{"compound": "3R-CuCrO2", "method": "DFT (LDA)", "highest phonon at Γ with LO-TO splitting [cm⁻¹]": 761}
{"compound": "scheelite-type BaWO4", "method": "r²SCANh", "highest phonon at Γ with LO-TO splitting [cm⁻¹]": 955}
{"compound": "zinc-blende CdTe", "space_group": "No. 216", "method": "DFT (PBEsol)", "highest phonon at Γ with LO-TO splitting [cm⁻¹]": 162, "LO phonon at Γ [cm⁻¹]": 162, "experimental value": "zone-centre LO phonon 21.2 meV (300 K)"}
{"compound": "rock-salt MgO", "method": "PBE+D3", "highest phonon at Γ with LO-TO splitting [cm⁻¹]": 702, "LO phonon at Γ [cm⁻¹]": 702, "experimental value": "zone-centre LO phonon 21.52 THz"}
{"compound": "sylvanite (AgAuTe4)", "method": "DFT (LDA)", "remark": "the same as without the splitting, since it is a metal in LDA", "highest phonon at Γ with LO-TO splitting [cm⁻¹]": 171}
{"compound": "alpha-KHF2", "space_group": "No. 140", "method": "r²SCAN0", "highest phonon at Γ with LO-TO splitting [cm⁻¹]": 1688}
{"compound": "hcp Zn", "space_group": "No. 194", "method": "r²SCANh", "remark": "the same as without the splitting, since it has no polar mode", "highest phonon at Γ with LO-TO splitting [cm⁻¹]": 132}
{"compound": "TmPO4", "space_group": "I41/amd", "method": "r²SCAN, harmonic", "highest phonon at Γ with LO-TO splitting [cm⁻¹]": 1195}
{"compound": "EuF2", "space_group": "Fm-3m", "method": "DFT (PBEsol)", "remark": "the same as without the splitting, since it is a metal in PBEsol", "highest phonon at Γ with LO-TO splitting [cm⁻¹]": 281, "experimental value": "zone-centre LO phonon 347 cm⁻¹ (fluorite, 298 K)"}
{"compound": "Ti2AlC MAX phase", "space_group": "No. 194", "method": "r²SCANh", "remark": "the same as without the splitting, since it is a metal in r²SCANh", "highest phonon at Γ with LO-TO splitting [cm⁻¹]": 660}
{"compound": "Cs2HfF6", "space_group": "P-3m1", "method": "r²SCANh", "highest phonon at Γ with LO-TO splitting [cm⁻¹]": 587}
{"compound": "cubic SiP2O7", "space_group": "No. 205", "method": "hybrid DFT (HSE06)", "highest phonon at Γ with LO-TO splitting [cm⁻¹]": 1378}
{"compound": "orthorhombic Li2GeO3", "space_group": "No. 36", "method": "r²SCAN+rVV10", "highest phonon at Γ with LO-TO splitting [cm⁻¹]": 908}
{"compound": "cubic Mg2Si", "space_group": "No. 225", "method": "DFT (r2SCAN)", "highest phonon at Γ with LO-TO splitting [cm⁻¹]": 353, "LO phonon at Γ [cm⁻¹]": 353, "experimental value": "zone-centre LO phonon 350 cm⁻¹ (300 K, free-carrier Drude term subtracted, dispersive Fourier reflection spectroscopy)"}
{"compound": "pyrochlore Y2Ti2O7", "method": "r²SCANh", "highest phonon at Γ with LO-TO splitting [cm⁻¹]": 800}
{"compound": "delafossite CuInO2", "method": "r²SCANh", "highest phonon at Γ with LO-TO splitting [cm⁻¹]": 731}